Simulation summary

With PBEsol, we obtain for aluminum substituting for mercury (Al_Hg) in Zn2HgSeTe2 (#8) (under +4.5% of biaxial strain in the (10-10) plane (on the ordered crystal's own axes), 1 in 4) a computed energy gap between occupied and unoccupied states of 0.000 eV.
With HSE06, we obtain for a neutral nitrogen vacancy (V_N) (site 1 of 8) in ZrHf2Si3N8 (#1) (28-atom cell) a computed energy gap between occupied and unoccupied states of 1.024 eV, a total magnetization of the cell of 1 Bohr magnetons and a maximum atom-resolved spin moment of 0.055 Bohr magnetons.
Calculations on iodine substituting for selenium (I_Se) (next to 6 Sb) in GeSb2Se4 (#160) (25% I) with rev-vdW-DF2 yield a computed energy gap between occupied and unoccupied states of 0.000 eV.
Calculations on a neutral boron vacancy (V_B) in CaB6 (#221) (56-atom cell) with PBE+D2 yield a computed energy gap between occupied and unoccupied states of 0.000 eV.
Calculations on tin substituting for antimony (Sn_Sb) in Ga3As2Sb (#156) (1 in 4) with revPBE+D3(BJ) yield a computed energy gap between occupied and unoccupied states of 0.000 eV.
With PBE, we obtain for a neutral N interstitial in Ga5ScN6 (R3) (24-atom cell) a computed energy gap between occupied and unoccupied states of 0.373 eV.
Calculations on a neutral In vacancy (site 3 of 3) in In3Ga3Al2N8 (Cm) (32-atom cell) with HSE06 yield a computed energy gap between occupied and unoccupied states of 1.137 eV, a total magnetization of the cell of 3 Bohr magnetons and a maximum atom-resolved spin moment of 0.631 Bohr magnetons.
With HSEsol, we obtain for Cd2Sc2In2O7N (#160) (far pair) a computed energy gap between occupied and unoccupied states of 0.000 eV, a total magnetization of the cell of 2 Bohr magnetons and a maximum atom-resolved spin moment of 0.639 Bohr magnetons.